First-principles data

compound & symmetry & method & remark & result \\
\hline
In6Te3SeS2 & P1 & HSE06+D3(BJ) & - & harmonic mean of the directional hole effective masses 0.298 m₀; G$_{VRH}$ 20.68 GPa; polycrystalline Young's modulus (Hill) 51.91 GPa; highest zone-center phonon frequency of the computed cell 268.7 1/cm; mixing energy relative to In$_2$TeSe and In$_2$TeS in the Cm structure 0.041 meV/atom; polycrystalline Poisson's ratio ν (Hill average) 0.255 \\
CaCdAg4S4 & C2/m & SCAN & doubtful & harmonic mean of the directional hole effective masses 0.803 m₀ \\
MgHg2Zn2S5 & R3m & vdW-DF & - & harmonic mean of the directional hole effective masses 0.332 m₀ \\
Sn$_3$Al$_3$Sr$_2$BaH$_3$ & R3, #146 & PBEsol & - & harmonic mean of the directional hole effective masses 0.677 m₀; G$_{VRH}$ 33.49 GPa; polycrystalline Young's modulus (Hill) 79.95 GPa; stiffness matrix element C11 116.5 GPa; stiffness matrix element C12 31.04 GPa \\
Al5P4Sb & Cm & TASK & - & harmonic mean of the directional hole effective masses 0.356 m₀ \\
CaGeI$_4$ & C2/m, #12 & r2SCAN+rVV10 & doubtful & harmonic mean of the directional hole effective masses 0.964 m₀ \\
Na2CdSiSe4 & I-42m & PBEsol+D4 & - & harmonic mean of the directional hole effective masses 0.854 m₀; G$_{VRH}$ 14.45 GPa; polycrystalline Young's modulus (Hill) 37.84 GPa; stiffness matrix element C11 45.10 GPa; stiffness matrix element C12 27.09 GPa \\
HgGa4As4S & R3m & r2SCAN & - & harmonic mean of the directional hole effective masses 0.115 m₀ \\